| Compound | Case | Theory | Remark | C_Q(⁷¹Ga) [MHz] |
|---|---|---|---|---|
| amorphous InGaZnO4 (cooled at 3 K/ps) | Ga atom (bonded to 4 O; to 5 O without the defect; 3.74 Å from the defect) at an O vacancy holding one H (charge +1; as H on metal; the missing O was bonded to 2 Ga and 2 Zn; nearest metals Zn at 1.6 Å, Zn at 2.2 Å, Ga at 2.3 Å, Ga at 2.6 Å and Ga at 3.5 Å) | HSE06 on r²SCAN geometries | such values missed their lab check; a learned potential made the glass; the sign means little, as η is near 1 | -17.1 |
| amorphous form of Ga2O3 | Ga atom (bonded to 4 O; 3.72 Å from the defect) at an O vacancy holding one H (charge +1; as H on metal; the missing O was bonded to 3 Ga; nearest metals Ga at 1.7 Å, Ga at 1.9 Å, Ga at 2.1 Å, Ga at 3.3 Å and Ga at 3.4 Å) | HSE06 on r²SCAN geometries | such values missed their lab check; a learned potential made the glass | 31.2 |